{"compound": "Re2FeSn3 intermetallic", "space_group": "Cmmm", "method": "HSE12s", "magnetic moment per atom [μ_B/atom]": 0.64}
{"compound": "titanium ruthenium iron germanide TiRuFeGe", "space_group": "F-43m", "system": "[001] axis strained uniaxially by -1.5%", "method": "PET-OMat-S (machine-learned potential)", "remark": "without LO-TO splitting", "highest Γ-point phonon frequency [1/cm]": 275}
{"compound": "Sc6In3PN2", "space_group": "C2/m", "method": "HSE06", "calculated band gap [eV]": 0.00}
{"compound": "HfZrRu2Sb2", "space_group": "P-4m2", "system": "+2.4% uniaxial strain along [110]", "method": "MACE-MPA-0 (machine-learned potential)", "cell volume per atom [Å^3/atom]": 21.3}
{"compound": "magnesium potassium zinc fluoride MgK2ZnF6", "space_group": "Fm-3m", "method": "SevenNet-l3i5 (machine-learned potential)", "speed of sound (longitudinal, polycrystalline) [km/s]": 5.918, "aggregate shear-wave velocity V_S [km/s]": 3.304, "Θ_D (elastic) [K]": 457.7}
{"compound": "vanadium molybdenum tungsten sulfide VMoWS4", "space_group": "Cm", "method": "HSE06", "remark": "not the ground state", "cell volume per atom [Å^3/atom]": 16.6}
{"compound": "orthorhombic CsPbBr3", "system": "[001] axis strained uniaxially by +0.8%", "method": "vdW-DF3-opt2", "calculated band gap [eV]": 2.79}
{"compound": "Ga3AlN3Sb", "space_group": "P3m1", "method": "SG4", "electronic density of states near the Fermi level (within about 0.2 eV) [states/eV per atom]": 0.175}
{"compound": "Ga3AlP2Sb2", "space_group": "Pmm2", "method": "LDA", "remark": "doubtful: the gap is so narrow that the bands may be inverted", "electron effective mass m* [mₑ]": 0.15}
{"compound": "Hg6S5Se", "space_group": "P31m", "method": "PET-OMat-S (machine-learned potential)", "bulk elastic modulus [GPa]": 47}
{"compound": "Sc2TaC2", "space_group": "C2/c", "method": "r2SCAN", "cell volume per atom [Å^3/atom]": 14.6}
{"compound": "AgCuHgSnTe4", "space_group": "I-4", "system": "under 8 GPa", "method": "HSE06", "cell volume per atom [Å^3/atom]": 28.2}
{"compound": "LaTeF", "space_group": "P4/nmm", "method": "SOGGA", "electron effective mass m* [mₑ]": 0.38}
{"compound": "CaAu4Sb2", "space_group": "R-3m", "method": "mBEEF", "electronic density of states near the Fermi level (within about 0.2 eV) [states/eV per atom]": 0.278}
{"compound": "VO2At", "space_group": "Cmcm", "method": "LDA", "magnetic moment per atom [μ_B/atom]": 0.23}
{"compound": "alpha-Ti", "space_group": "P6_3/mmc", "system": "(10-10) biaxial strain, ε = +1.2%", "method": "HISS", "lowest q = 0 optical phonon frequency ν_opt (minus sign if imaginary) [1/cm]": -69.75}